First-principles data

Q: What does PBE give for tetragonal ZrTaC2(110) (space group P4/mmm, No. 123) (4.6 Å slab)?
A: The work function is 3.2 eV.

Q: What does r²SCAN+rVV10 give for TaMoSe2Te2 (space group P-6m2) (remark: doubtful)?
A: The density of states within about 0.4 eV of the Fermi level is 0.501 states/eV per atom.

Task: estimate the PBE result for monoclinic ZrTiSi2 (space group P2_1/m, No. 11).
Answer: shortest distance between two atoms 2.431 Å

Q: What does PET-OMat-S+D3(BJ) (machine-learned potential) give for the point defect Hf_Zr (site 1 of 2) in tetragonal Zr2GeSiO8 (space group I-4, No. 82) (site fraction 1/8)?
A: The substitution energy is -0.3 eV.